Calculated properties

InAlO3 (P63/mmc) (at 600 K) was studied in DFT-r2SCAN, where its grain-interior phonon thermal conductivity parallel to a at 100 nm grain size equals 9.1 W m-1 K-1, its κ_L ∥ b (within one 100 nm grain) equals 9.1 W m-1 K-1 and its intragrain lattice thermal conductivity along c for a grain size of 100 nm equals 7.5 W m-1 K-1.
Within r2SCAN+U, Bi3FeO7 (P21) (at 600 K) is found to have a grain-interior phonon thermal conductivity parallel to a at 100 nm grain size of 1.1 W m-1 K-1, a κ_L ∥ b (within one 100 nm grain) of 1.2 W m-1 K-1 and an intragrain lattice thermal conductivity along c for a grain size of 100 nm of 1.0 W m-1 K-1.